Computed values

| formula | symmetry | theory | result |
|---|---|---|---|
| CrFeAlB<sub>2</sub> | Amm2 | DFT-r2SCAN | logarithmic volume derivative of the magnetic moment 2.72; hydrostatic bulk modulus 217 GPa |
| LaPtCuSn<sub>2</sub> | P2<sub>1</sub>/m | DFT-r2SCAN | plasma frequency ω<sub>p</sub> 4.90 eV; Fermi velocity v<sub>F</sub> (rms) 7.16 ×10⁵ m/s; ρ<sub>0</sub> × λ 15.3 ×10⁻¹⁶ Ω m²; smallest intraband plasma frequency 3.90 eV; largest principal plasma frequency 5.39 eV; resistivity–mean free path product along the best axis 12.8 ×10⁻¹⁶ Ω m² |